Calculated properties

We ran B3LYP-D4/C-PCM with no outer waters on [TeO$_{2}$F$_{3}$(OH)]2− in water (octahedral, S = 0) and found that its minimum tellurium-to-fluorine bond distance is 2.014 Å, its maximum bond length r$_{max}$(Te–F) is 2.030 Å, its Te–oxo bond length is 1.855 Å and its Te–OH distance is 2.003 Å.